Q: What does RPBE give for the (101̄0) facet of calcium lead fluoride Ca₂PbF₆ (P3̄m1) (10.4 Å thick)?
A: The CBM depth below vacuum is 1.6 eV.